At the EAM (force field) level, tetragonal MoTi2Zr (P4/mmm) (remark: doubtful: it relaxed to a cell whose proportions differ from the given one's by over 8%) shows a lowest zone-center optical phonon frequency (negative if imaginary) of 145.1 cm^-1.
According to r²SCAN, rhombohedral Ag4Pt (R-3m) has a lowest zone-center optical phonon frequency (negative if imaginary) of 37.35 cm^-1.
At the PBEsol level, orthorhombic AgCu3 (Pmmn) shows a lowest zone-center optical phonon frequency (negative if imaginary) of 66.74 cm^-1.
According to PET-OMat-S (machine-learned potential), cubic CdIr2Sc (Fm-3m) has a lowest zone-center optical phonon frequency (negative if imaginary) of 109.1 cm^-1.